Computed values

Compound, Symmetry, Case, Theory, E_surf [J m⁻²]
rock-salt SrTe, Fm-3m, (100) surface, r²SCAN+rVV10, 0.4